Calculated properties

amorphous In-Zn mixed oxide with a molar In-to-Zn ratio of 1:2, Zn atom (with a share of the trapped electrons; neighbours O at 1.94, 1.97 and 2.12 Å; nearest metal In at 2.64 Å; 4.17 Å from the defect) at interstitial H (charge -1; as a hydroxyl; nearest metals Zn at 2.2 Å, Zn at 2.4 Å, Zn at 2.5 Å, In at 2.7 Å and In at 2.7 Å) by r²SCAN ΔSCF (remark: not checked against measurements; a learned potential made the glass; metals trap two of the electrons, and in HSE06 such forms are almost never as stable as charge +1; includes a lasting rearrangement of the glass; without the cell's charged background, about 0.2 eV higher per unit of positive charge) -> core-level Zn 2p binding-energy shift (relative to its element's mean in the defect-free film) 0.30 eV
amorphous In-Zn mixed oxide with a molar In-to-Zn ratio of 1:5, Zn atom (neighbours O at 1.95, 1.95 and 2.02 Å; H at 1.68 Å; nearest metal Zn at 3.02 Å; 1.68 Å from the defect) at an O vacancy holding two H (charge 0; as two H on metals; the missing O was bonded to 2 In and 2 Zn; nearest metals Zn at 1.9 Å, In at 2.2 Å, In at 2.5 Å, Zn at 2.7 Å and Zn at 3.6 Å) by LAK ΔSCF on r²SCAN geometries (remark: not checked against measurements; a learned potential made the glass) -> core-level Zn 2p binding-energy shift (relative to its element's mean in the defect-free film) 0.08 eV
amorphous In-Ga-Zn oxide (In:Ga:Zn = 1:1:2), nearest metal to an H on metal at interstitial H (charge -1) by LAK ΔSCF on r²SCAN geometries (remark: not checked against measurements; a learned potential made the glass; without the cell's charged background, about 0.2 eV higher per unit of positive charge; some sites include a lasting rearrangement of the glass; most sites probably have a lower form) -> core-level Zn 2p binding-energy shift (relative to its element's mean in the defect-free film, lowest of 22 sites where that is Zn) -0.62 eV, core-level Zn 2p binding-energy shift (relative to its element's mean in the defect-free film, highest of 22 sites where that is Zn) 0.73 eV, core-level Zn 2p binding-energy shift (relative to its element's mean in the defect-free film, mean over the 16 sites where it's bonded to 3 O and 1 H) -0.05 eV, core-level Zn 2p binding-energy shift (relative to its element's mean in the defect-free film, mean over the 5 sites where it's bonded to 4 O and 1 H) -0.14 eV
amorphous In-Ga-Zn oxide (In:Ga:Zn = 2:1:3), Zn atom (neighbours O at 1.94, 1.98 and 2.01 Å; H at 1.67 Å; nearest metal Zn at 2.79 Å; 1.67 Å from the defect) at an O vacancy holding one H (charge +1; as H on metal; the missing O was bonded to 1 In and 2 Zn; nearest metals Zn at 1.8 Å, In at 2.0 Å, Zn at 2.6 Å, Zn at 3.4 Å and Zn at 3.4 Å) by HSE06 ΔSCF on r²SCAN geometries (remark: not checked against measurements; a learned potential made the glass; without the cell's charged background, about 0.2 eV higher per unit of positive charge) -> core-level Zn 2p binding-energy shift (relative to its element's mean in the defect-free film) 0.51 eV
amorphous Ga-Zn mixed oxide with a molar Ga-to-Zn ratio of 1:5, Zn atom (with a share of the trapped electrons; neighbours O at 1.96 and 1.98 Å; nearest metal Zn at 2.35 Å; 3.87 Å from the defect) at interstitial H (charge -1; as a hydroxyl; nearest metals Zn at 2.4 Å, Zn at 2.5 Å, Zn at 2.6 Å, Zn at 2.6 Å and Zn at 2.8 Å) by LAK ΔSCF on r²SCAN geometries (remark: not checked against measurements; a learned potential made the glass; it may ionize in a larger cell; metals trap two of the electrons, and in HSE06 such forms are almost never as stable as charge +1; includes a lasting rearrangement of the glass; without the cell's charged background, about 0.2 eV higher per unit of positive charge) -> core-level Zn 2p binding-energy shift (relative to its element's mean in the defect-free film) 0.08 eV
amorphous In-Ga-Zn oxide (In:Ga:Zn = 5:1:3), Zn atom (neighbours O at 1.98, 2.00, 2.06 and 2.35 Å; H at 1.68 Å; nearest metal Zn at 2.65 Å; 1.68 Å from the defect) at interstitial H (charge -1; as H on metal; nearest metals Zn at 1.7 Å, In at 1.9 Å, Zn at 2.6 Å, In at 3.2 Å and In at 3.3 Å) by LAK ΔSCF on r²SCAN geometries (remark: not checked against measurements; a learned potential made the glass; usually not the lowest form at this charge; includes a lasting rearrangement of the glass; without the cell's charged background, about 0.2 eV higher per unit of positive charge) -> core-level Zn 2p binding-energy shift (relative to its element's mean in the defect-free film) 0.16 eV
amorphous InGaZnO4 with a low mass density of 4.75 g cm⁻³, nearest metal to an H on metal at an O vacancy holding one H (charge -1; with two electrons trapped on metals) by r²SCAN ΔSCF (remark: not checked against measurements; a learned potential made the glass; without the cell's charged background, about 0.2 eV higher per unit of positive charge; some sites may ionize in a larger cell; most sites are probably less stable than at charge +1) -> core-level Zn 2p binding-energy shift (relative to its element's mean in the defect-free film, mean over 5 sites where that is Zn) -0.13 eV, core-level Zn 2p binding-energy shift (relative to its element's mean in the defect-free film, lowest of 5 sites where that is Zn) -0.75 eV, core-level Zn 2p binding-energy shift (relative to its element's mean in the defect-free film, highest of 5 sites where that is Zn) 0.33 eV
a-InGaZnO (In:Ga:Zn = 2:1:1), nearest metal to an H on metal at an O vacancy holding one H (charge -1; with two electrons trapped on metals) by LAK ΔSCF on r²SCAN geometries (remark: not checked against measurements; a learned potential made the glass; without the cell's charged background, about 0.2 eV higher per unit of positive charge; most sites may ionize in a larger cell; some sites include a lasting rearrangement of the glass; most sites are probably less stable than at charge +1) -> core-level Zn 2p binding-energy shift (relative to its element's mean in the defect-free film, lowest of 13 sites where that is Zn) -0.53 eV, core-level Zn 2p binding-energy shift (relative to its element's mean in the defect-free film, highest of 13 sites where that is Zn) 0.44 eV, core-level Zn 2p binding-energy shift (relative to its element's mean in the defect-free film, mean over the 9 sites where it's bonded to 3 O and 1 H) 0.08 eV, core-level Zn 2p binding-energy shift (relative to its element's mean in the defect-free film, mean over the 4 sites where it's bonded to 4 O and 1 H) -0.23 eV
a-InGaZnO (In:Ga:Zn = 5:1:6), Zn atom (neighbours O at 1.94, 1.99 and 2.14 Å; H at 1.58 Å; nearest metal Zn at 2.77 Å; 1.58 Å from the defect) at an O vacancy with one H 3.7 Å away (charge -1; as H on metal; the missing O was bonded to 2 In and 2 Zn; the metals nearest to the vacant site are Zn at 1.8 Å, In at 2.0 Å, Zn at 2.3 Å, In at 2.7 Å and In at 3.4 Å) by r²SCAN ΔSCF (remark: not checked against measurements; a learned potential made the glass; it may ionize in a larger cell; metals trap two of the electrons, and in HSE06 such forms are almost never as stable as charge +1; without the cell's charged background, about 0.2 eV higher per unit of positive charge) -> core-level Zn 2p binding-energy shift (relative to its element's mean in the defect-free film) 0.08 eV
amorphous SiO2 on an amorphous InGaZnO4 substrate (structural model 2), Zn atom (bonded to 2 O at 1.91 to 1.93 Å and 1 N at 1.92 Å; bonded to the added N; 1.0 Å into the amorphous InGaZnO4 from the interface) at an O vacancy with 2 N in place of 2 O beside it (charge 0; 2.6 Å into the amorphous InGaZnO4 from the interface) in a stack by r²SCAN ΔSCF on HSE06 geometries (remark: atoms' shifts narrowly missed their lab check; one small model of the interface; includes a wider rearrangement of the stack; atoms move off their sites) -> core-level Zn 2p binding-energy shift (relative to the mean line inside the amorphous InGaZnO4 without the defect) -0.01 eV
amorphous Ga-Zn mixed oxide with a molar Ga-to-Zn ratio of 1:2, Zn atom (neighbours O at 1.85, 1.85 and 1.91 Å; nearest metal Zn at 2.96 Å; 2.18 Å from the defect) at an O vacancy (charge +2; the missing O was bonded to 1 Ga and 2 Zn; nearest metals Zn at 1.8 Å, Ga at 1.9 Å, Zn at 2.2 Å, Ga at 3.1 Å and Zn at 3.4 Å) by LAK ΔSCF on r²SCAN geometries (remark: not checked against measurements; a learned potential made the glass; includes a lasting rearrangement of the glass; without the cell's charged background, about 0.2 eV higher per unit of positive charge) -> core-level Zn 2p binding-energy shift (relative to its element's mean in the defect-free film) 0.93 eV
a-InGaZnO (In:Ga:Zn = 2:2:1), Zn atom (neighbours O at 1.85, 1.93, 2.03 and 2.15 Å; nearest metal Ga at 2.71 Å; 2.89 Å from the defect) at interstitial H (charge +1; as a hydroxyl; nearest metals In at 2.7 Å, Zn at 2.9 Å, In at 3.0 Å, Zn at 3.0 Å and In at 3.0 Å) by HSE06 ΔSCF on r²SCAN geometries (remark: not checked against measurements; a learned potential made the glass; includes a lasting rearrangement of the glass; without the cell's charged background, about 0.2 eV higher per unit of positive charge) -> core-level Zn 2p binding-energy shift (relative to its element's mean in the defect-free film) 0.44 eV
amorphous Ga-Zn mixed oxide with a molar Ga-to-Zn ratio of 1:1, Zn atom (with a share of the trapped electrons; neighbours O at 1.99, 2.03 and 2.13 Å; nearest metal Zn at 2.63 Å; 1.54 Å from the defect) at an O vacancy (charge 0; the missing O was bonded to 1 Ga and 3 Zn; nearest metals Zn at 1.5 Å, Zn at 1.6 Å, Zn at 1.9 Å, Ga at 1.9 Å and Zn at 3.7 Å) by LAK ΔSCF on r²SCAN geometries (remark: not checked against measurements; a learned potential made the glass) -> core-level Zn 2p binding-energy shift (relative to its element's mean in the defect-free film) 0.46 eV
a-InGaZnO (In:Ga:Zn = 3:1:1), Zn atom (neighbours O at 1.85, 1.86, 2.06 and 2.41 Å; nearest metal In at 2.87 Å; 2.63 Å from the defect) at an O vacancy (charge +2; the missing O was bonded to 2 In and 2 Zn; nearest metals Zn at 2.2 Å, In at 2.5 Å, Zn at 2.6 Å, In at 2.7 Å and Zn at 3.6 Å) by HSE06 ΔSCF on r²SCAN geometries (remark: not checked against measurements; a learned potential made the glass; without the cell's charged background, about 0.2 eV higher per unit of positive charge) -> core-level Zn 2p binding-energy shift (relative to its element's mean in the defect-free film) 0.89 eV
a-InGaZnO (In:Ga:Zn = 3:1:2), Zn atom (neighbours O at 2.02, 2.05, 2.06 and 2.06 Å; H at 1.74 Å; nearest metal In at 2.99 Å; 1.74 Å from the defect) at interstitial H (charge -1; as H on metal; nearest metals Zn at 1.7 Å, In at 1.8 Å, In at 2.8 Å, In at 2.8 Å and Ga at 3.4 Å) by HSE06 ΔSCF on r²SCAN geometries (remark: not checked against measurements; a learned potential made the glass; usually not the lowest form at this charge; without the cell's charged background, about 0.2 eV higher per unit of positive charge) -> core-level Zn 2p binding-energy shift (relative to its element's mean in the defect-free film) 0.03 eV
amorphous In-Zn oxide (In:Zn = 1:3), Zn atom (neighbours O at 1.96, 2.07 and 2.09 Å; H at 1.67 Å; nearest metal Zn at 2.84 Å; 1.67 Å from the defect) at an O vacancy holding one H (charge -1; as H on metal; the missing O was bonded to 3 In and 1 Zn; nearest metals In at 1.6 Å, In at 2.0 Å, Zn at 2.3 Å, In at 2.7 Å and In at 3.6 Å) by r²SCAN ΔSCF (remark: not checked against measurements; a learned potential made the glass; it may ionize in a larger cell; metals trap two of the electrons, and in HSE06 such forms are almost never as stable as charge +1; without the cell's charged background, about 0.2 eV higher per unit of positive charge) -> core-level Zn 2p binding-energy shift (relative to its element's mean in the defect-free film) -0.03 eV